Simulation summary

## low-cristobalite SiO2 (101) facet carrying trimethylsilyloxy groups at 2.4/nm² and OH at 2.4/nm², N atom (in a molecule with no bond to the surface; bonded to 2 C and Hf; one of 4 alike) of intact adsorbed Hf(NEtMe)4, adsorbate coverage of 0.61 per nm²
r2SCAN on r2SCAN+rVV10 geometries results
remark: one of several forms of this termination
Bader charge of N (ground state): -1.30 e
Bader charge of N (with the core hole, counting its charge): -1.20 e
adsorbate's gain of Bader electrons with the core hole (which overstates the charge transfer): 0.05
range of the initial-state N 1s shifts over the like atoms (highest less lowest): 0.12 eV

## pristine β-Si3N4(0001), surface N atom (bonded to 2 Si, and to Si of the adsorbate; 0.2 Å below the adsorbate-free surface's top heavy atom; N-Si 1.73 to 1.74 Å, N-adsorbate Si 1.76 Å) beside reacted Si2H6 (split into SiH2 (on N and Si), H (on Si) and SiH3 (on N and Si)), adsorbate coverage of 0.67 per nm²
r2SCAN on r2SCAN+rVV10 geometries results
remark: the surface is metastable, as it has a lower form; other products may be lower
Bader charge of N (ground state): -2.30 e
Bader charge of N (with the core hole, counting its charge): -1.72 e